DFT results

Q: What does PBEsol give for Sc2ZnSeS3 (Cm)?
A: The hole mass (harmonic mean over directions) is 2.081 m_e, the shear modulus (Hill average) is 8.63 GPa, the Young's modulus (Hill average) is 23.50 GPa, the Poisson's ratio (Hill average) is 0.362 and the longitudinal speed of sound in a polycrystal is 3.562 km/s.

Q: What does TM give for ZnCa3N2O (P4/mmm)?
A: The hole mass (harmonic mean over directions) is 0.684 m_e.

Task: estimate the rSCAN result for CaRb2Cl4 (I4/mmm).
Answer: hole mass (harmonic mean over directions) 2.662 m_e

Task: estimate the PBEsol result for Mg3Cd3S4Te2 (P3m1).
Answer: hole mass (harmonic mean over directions) 0.439 m_e, shear modulus (Hill average) 15.36 GPa, Young's modulus (Hill average) 41.80 GPa, elastic constant C11 72.20 GPa and elastic constant C12 41.81 GPa

Task: estimate the PBEsol result for Ba2Sb2O5 (P2_1/c) (remark: doubtful).
Answer: hole mass (harmonic mean over directions) 1.542 m_e

Task: estimate the LDA result for Ga5InSe6 (Cm).
Answer: hole mass (harmonic mean over directions) 0.340 m_e and energy of mixing from GaSe and InSe in the C2/m structure -0.039 meV/atom

Q: What does AM05 give for Ag2CaTe2 (P-3m1)?
A: The hole mass (harmonic mean over directions) is 0.230 m_e.

Q: What does r2SCAN+rVV10 give for WTiCdO6 (P312)?
A: The hole mass (harmonic mean over directions) is 0.982 m_e.